DFT results

When monoclinic Tl2Sn2S3 in C2/c, monoclinic is calculated with r2SCAN+rVV10, the bulk modulus B_0 is 24 GPa.
We ran r2SCAN+U on triclinic SrNi2(PO4)2 in P-1, triclinic and found that its bulk modulus B_0 is 90 GPa.
When hexagonal BaAg3Zn2 in P6/mmm, hexagonal is calculated with r2SCAN+rVV10, the bulk modulus B_0 is 67 GPa.
When anti-Ruddlesden-Popper Ca4Sb2O is calculated with r2SCAN+rVV10, the bulk modulus B_0 is 55 GPa.
We ran r2SCAN+rVV10 on Sr2Ag2NiO2Se2 in I4/mmm and found that its bulk modulus B_0 is 80 GPa.
We ran r2SCAN+rVV10 on rhombohedral Sr14Sn3As12 in R3, rhombohedral and found that its bulk modulus B_0 is 43 GPa.
When orthorhombic CuSbSe in Pnma, orthorhombic is calculated with r2SCAN+rVV10, the bulk modulus B_0 is 61 GPa.
We ran r2SCAN on trigonal Ti4MoCo in P3m1, trigonal and found that its bulk modulus B_0 is 136 GPa.
We ran r2SCAN on rhombohedral Ca3Sc4O9 in R3, rhombohedral and found that its bulk modulus B_0 is 145 GPa.
We ran r2SCAN on tetragonal LiTi4N4 in I4/m, tetragonal and found that its bulk modulus B_0 is 187 GPa.
We ran r2SCAN on RbCu3O2 in P-3m1 and found that its bulk modulus B_0 is 21 GPa.
We ran r2SCAN on NaCuTe2 in P21/c and found that its bulk modulus B_0 is 23 GPa.